Q: What does rVV10 give for AsBi5 (Cm)?
A: The density of electronic states g(E) within roughly 0.4 eV on either side of the Fermi level is 0.308 states/eV per atom.

Q: What does DFT-r2SCAN give for Gd3ZrO (P-4m2) (-4.5% uniaxial strain along [001], other dimensions held) (remark: doubtful: the cells may be in different spin or electronic states, so their differences needn't come from the stated change)?
A: The density of electronic states g(E) within roughly 0.4 eV on either side of the Fermi level is 0.880 states/eV per atom, the maximum zone-centre vibrational frequency of the computational cell is 455.3 cm⁻¹, the largest on-site spin moment is 7.142 μ_B, the strain energy is 23.23 meV/atom and the uniaxial stress (tension positive) is -4.755 GPa.

Q: What does DFT-r2SCAN give for ordered Ta₀.₅Nb₀.₅Co₂Al₃ (I4/mmm, no. 139) ((100) in-plane biaxial strain of -0.5%)?
A: The density of electronic states g(E) within roughly 0.4 eV on either side of the Fermi level is 0.482 states/eV per atom, the strain energy is 0.686 meV/atom and the mean in-plane stress σ_∥ (positive = tensile) is -1.661 GPa.

Task: estimate the DFT-r2SCAN result for Ag₃SbO₄ (P-43n, no. 218).
Answer: density of electronic states g(E) within roughly 0.4 eV on either side of the Fermi level 0.381 states/eV per atom and maximum zone-centre vibrational frequency of the computational cell 675.6 cm⁻¹